Calculated properties

We ran PET-MAD-S 1.6 (machine-learned potential) on ZrNb3B8 (P6/mmm) and found that its mean atomic volume is 9.5 Å³ per atom.

We ran DFT (PBEsol) on TlInZr2O6 (Amm2) and found that its mean atomic volume is 19.9 Å³ per atom.

When the (001) AuNi<sub>2</sub>Sn surface (Cmcm) (4.3 Å film) is calculated with DFT (PBEsol), the density of states N(E) averaged over approximately E<sub>F</sub> ± 0.2 eV is 0.747 states/eV per atom.

When La substituting for Th in ThSiO4 (I41/amd) (1 in 8) is calculated with SCAN (remark: doubtful: it includes the strain energy of another functional's geometry), the energy of substitution is 3.83 eV.

We ran r2SCAN meta-GGA on substitutional nickel on the titanium site (Ni<sub>Ti</sub>) in O<sub>6</sub>Sr<sub>2</sub>TiZr (I4/m) (1 in 4) and found that its theoretical width of the largest electronic gap close to E<sub>F</sub> is 1.306 eV and its theoretical energy of the lowest unoccupied state relative to the highest occupied state is 0.949 eV.

We ran DFT (PBE) on the (001) surface of NaPF6 (Fm-3m) (11.7 Å film) and found that its IP is 9.07 eV.

We ran PET-MAD-S 1.6 (machine-learned potential) on the (010) C<sub>5</sub>W<sub>6</sub> surface (C2/m) (9.1 Å film) and found that its surface energy σ is 2.88 J/m².

We ran DFT (PBEsol) on the (100) surface of Mg2SnSiN4 (I-4) (4.7 Å film) and found that its surface energy σ is 1.59 J/m².